Calculated properties

According to GGA-PBE, a (100) slab of LaSiGeTaO₈ (#119) (film thickness 6.9 Å) has an electron affinity of 4.0 eV.
According to r²SCAN, a (100) slab of GaIn₂AsSb₂ (#44) (film thickness 8.9 Å) has an electron affinity of 3.8 eV.
According to r²SCAN, a (100) slab of TiSrBaO₄ (#107) (film thickness 9.8 Å) has an electron affinity of 1.8 eV.
According to optB88-vdW, a 2D sheet of bismuth(III) telluride (Bi₂Te₃) (#166) (2L) has an electron affinity of 4.7 eV. In the lab, Bi2Te3 (R-3m) shows an electron affinity of 5.2 eV.
At the HSE06@PBE level, a (111) slab of fluorite cadmium(II) fluoride (film thickness 19.0 Å) shows an electron affinity of 4.9 eV. In the lab, CdF2 (fluorite, Fm-3m) shows an electron affinity of 4 eV (single crystal, photoemission yield).
According to DFT-LDA, a 2D sheet of ordered Sb₂Se₁.₅S₁.₅ has an electron affinity of 4.5 eV.
According to HSE06@PBE, a (112̄0) slab of GaInS₃ (#161) (film thickness 9.5 Å) has an electron affinity of 5.2 eV.
According to GGA-PBE, a (112̄0) slab of ordered In₀.₅Ga₀.₅P₀.₅As₀.₅ (#156) (film thickness 6.2 Å) has an electron affinity of 4.3 eV.
At the r²SCAN level, a (100) slab of ordered GaP₀.₄As₀.₆ (#44) (film thickness 7.9 Å) (remark: doubtful: the k-points may have missed a band edge, or a crossing of bands) shows an electron affinity of 4.0 eV.
According to r²SCAN, a 2D sheet of antimony(III) selenide (Sb₂Se₃) (#62) (2L) has an electron affinity of 4.2 eV. In the lab, Sb2Se3 (Pnma) shows an electron affinity of 4.15 eV.
At the HSEsol level, a (112̄0) slab of ordered AlP₀.₅As₀.₅ (#156) (film thickness 7.9 Å) shows an electron affinity of 3.7 eV.
According to optB88-vdW, the (001) surface of anatase-type ZrO2 (I41/amd) (5.3 Å film) has an electron affinity of 2.5 eV. Experimentally, ZrO2 (phase not stated) has an electron affinity of 2.4 eV.
According to DFT-LDA, a (112̄0) slab of lanthanum yttrium oxide (LaYO₃) (#156) (film thickness 7.6 Å) has an electron affinity of 1.6 eV.
At the HSE06@PBE level, a (010) slab of Be₃MgO₄ (#8) (film thickness 4.3 Å) shows an electron affinity of 1.9 eV.
According to r2SCAN+rVV10, a (001) slab of ordered Sc₀.₈In₀.₂N (#87) (film thickness 4.5 Å) has an electron affinity of 2.2 eV.
At the HSE level, the (100) surface of YSc2InN4 (I-4m2) (11.6 Å film) shows an electron affinity of 2.2 eV.